Computed values

We ran r²SCAN+rVV10 on a P4mm PbZr0.5Ti0.5O3(001) ferroelectric capacitor with SrO-terminated SrNbO3(001) top and bottom electrodes in short circuit (17 cation planes thick, ending in (Zr,Ti)O2, ordered alloy, cubic perovskite SrNbO3 strained to fit the film, abrupt single-domain model) (remark: not checked against measurements) and found that its mid-film ε_⊥ (vs. bulk clamped to the film's in-plane lattice) is -0.6 % and its mean out-of-plane polar cation–anion displacement δ_z in the bulk crystal is 0.42 Å.